Calculated properties

| formula | symmetry | case | method | remark | result |
|---|---|---|---|---|---|
| gaseous CH3GeH2Si(CH3)2N(CH3)CH3 | - | - | ωB97X-D3(BJ) | - | dipole moment 1.20 D |
| shorted capacitor of monoclinic (P21/c) ZrO2 (001) between Ni(001) electrodes | - | 8 cation planes thick, clamped to the polar phase's lattice, twofold axis a along the polar phase's long axis, fcc Ni strained to fit the film, abrupt single-domain model, at the narrower of its two interfaces | r²SCAN+rVV10 | not checked against measurements | distance from the film's outermost cations to the electrode's first plane 2.59 Å; buckling of the electrode's first plane 0.37 Å; Bader charge of the nearer half of the electrode 0.65 e/nm²; mean magnetic moment in the electrode's first plane 0.70 μB; mean Bader charge of the film's outermost O -1.26 e; greatest height of the film's O beyond its outermost cations 1.12 Å |
| wurtzite AlN with In on 16.7% of the cation sites and Gd on 16.7% of the cation sites | - | stress-free, one quasi-random Al32In8Gd8N48 cell, uniform polarization reversal through the layered hexagonal structure | LDA | the same calculation in r2SCAN+rVV10 missed its lab check; real films switch at far lower fields | intrinsic coercive field from the path's steepest slope (forward) 26.8 MV/cm; intrinsic coercive field from the path's steepest slope (backward) 27.6 MV/cm |
| CH3CH(CH3)OH* → CH3CH(CH3)O* + H* on ethylbenzene-precovered Mo(110) (1.7 molecules/nm²) | - | 1.75 nm² cell, PhEt: ethylbenzene | RPBE//rev-vdW-DF2 | the search may have missed a lower arrangement of the layer; the clean surface's cell may differ in width | energy of the transition state less that on the clean surface, both relative to the gas 0.39 eV |
| Si0.5Ge0.5(100)-(2×1) with one H on each dimer atom, then H replaced by Cl at 1.6 per nm² | - | recoil ejection of SiCl from the surface, one run with SiCl recoiling as a unit at an initial 8.05 eV along the outward normal, bound to the surface by 3 Si–Ge bonds, its Si starting 1.94 Å below the uppermost atom, 1.22 nm² supercell at 0 K | r²SCAN molecular dynamics | - | greatest force pulling the SiCl back 4.18 eV/Å; rise of the SiCl at the greatest force 1.00 Å; angle of its flight from the normal (as the SiCl comes clear) 47 degrees; kinetic energy of its lateral motion (as the SiCl comes clear) 0.40 eV; kinetic energy of its rotation and vibration (as the SiCl comes clear) 0.03 eV; kinetic energy of the slab (as the SiCl comes clear) 0.62 eV |
| reaction Al(acac)Cl2* → Al(acac)Cl* + Cl* on Al/Cu-terminated θ-CuAl2(101) | - | acac: acetylacetonate | RPBE//rev-vdW-DF2 | no saddle, as the path falls straight to the products | energy of the proposed path's top relative to the gas-phase reactant 0.71 eV |
| Fe_6 cluster on TiN(111) with O at 100% of the next-layer N sites | - | most favorable adsorption geometry found, cluster unreacted with the surface | r²SCAN+rVV10 | this method missed its lab check; a larger cell may hold a lower, longer shape; an idealized termination | energy to detach one atom as an isolated adatom 1.02 eV |
| α-alumina | R-3c | Cl atom occupying an O lattice site next to a Ca atom occupying an Al lattice site, charge +2, spin 1, about C1 symmetry, nucleus: Al with 6 O at 1.78 to 2.24 Å, 2.24 Å from the atom with the most spin | r²SCAN on HSE06 geometries | the isotropic part lacks core polarization | isotropic ²⁷Al hyperfine coupling a -8.45 MHz; axial ²⁷Al hyperfine coupling b (A∥ = a + 2b) 0.16 MHz |
| amorphous In-Zn oxide (In:Zn = 1:1) | - | O atom (bonded to 3 In and 1 Zn; 3.37 Å from the defect) at interstitial H (charge -1; as a hydroxyl; nearest metals In at 2.6 Å, In at 2.7 Å, In at 3.2 Å, In at 3.2 Å and In at 3.4 Å) | HSE06 on r²SCAN geometries | such values missed their lab check; a learned potential made the glass; it may ionize in a larger cell; metals trap two of the electrons, and in HSE06 such forms are almost never as stable as charge +1 | quadrupole coupling C_Q of ¹⁷O -2.75 MHz |
| atomic O on acac-precovered Ir(211) (1.6 acac/nm²) | - | 1.82 nm² cell, acac: acetylacetonate | rev-vdW-DF2 | this method missed its lab check on clean surfaces; the layer has a lower arrangement that the search missed; the search may have missed a lower arrangement of the layer | formation energy (against H2O(g) and H2(g)) -0.14 eV |
| clean (0001) surface of cobalt | - | Cl atom (in Cl4W; bonded to W, and to Co of the surface; one of 3 alike) of the adsorbed product of the step WCl5 → WCl4* + Cl*, areal coverage of 1.19 per square nanometer | RPBE ΔSCF on r²SCAN+rVV10 geometries | not checked against measurements; the program warned about the relaxation's electronic state; the product may have lower forms | core-level Cl 2p3/2 binding-energy shift (relative to Cl bonded to H in gaseous HCl, after adding the adsorbate-free surface's work function) -3.90 eV |
| TS(Mo(C6H6)(CO)2 + CH4 → MoH(C6H6)(CH3)(CO)2, gas-phase oxidative addition) | - | singlet pathway | ωB97X-D3(BJ) | - | C-H distance (breaking bond) 1.65 Å; C-H Mayer bond order (breaking bond) 0.27; Mo-C distance (forming bond) 2.29 Å; Mo-C Mayer bond order (forming bond) 0.76; Mo-H distance (forming bond) 1.69 Å; Mo-H Mayer bond order (forming bond) 0.56 |
| CH3CN* on CoSi2(111) (Si-terminated) with 2.7 Co per nm² pre-adsorbed | - | simulation cell of 1.12 nm² in the surface plane | rev-vdW-DF2 | this method missed its lab check on clean surfaces | adsorption energy (negative if bound) -1.33 eV; change in adsorption energy from the clean surface (positive if weaker) -0.08 eV |
| clean Ge(111)-(2×2) with adatoms | - | reaction PCl3(g) → PCl2* + Cl* (dissociative adsorption; PCl2 goes to the Ge adatom and Cl to the Ge rest atom) at an adatom and the nearest rest atom (bare Ge and bare Ge), 1.66 nm² slab cell | r²SCAN+rVV10 | not checked against measurements | adsorption energy before reaction (negative if bound) -0.59 eV; reaction energy (from the separated reactants to the product) -1.64 eV |
| tetragonal strontium titanate | I4/mcm | Ag atom occupying a Ti lattice site, charge 0, spin 1/2, about C1 symmetry, nucleus: O with 1 Ti at 1.85 Å, 1 Ag at 2.11 Å and 2 Sr at 2.58 to 2.64 Å, 2.11 Å from the atom with the most spin | DD-PBE0 on HSE06 geometries | this charge is never the stable one; some of the distortion may be the host's own | isotropic ¹⁷O hyperfine coupling a -78.7 MHz; axial ¹⁷O hyperfine coupling b (A∥ = a + 2b) -30.2 MHz; quadrupole coupling eQVzz/h of ¹⁷O -4.38 MHz; net spin on the atom (in its Voronoi cell) 0.185 electrons |
| α-Si3N4 | P31c | Y on Si's site, on the 6c site with 4 N neighbours at a mean 1.74 Å, in the growth that favours it most, with chemical potentials relative to the elements of -3.22 eV for Y and -1.6 eV for Si | r²SCAN with HSE06 band edges | not converged with the cell's size; an unsure finite-size correction; not checked against measurements | formation energy with Fermi level at valence band top (charge -3) 17.79 eV; formation energy with Fermi level at valence band top (charge -4) 24.28 eV; formation energy with Fermi level at valence band top (charge -5) 30.18 eV |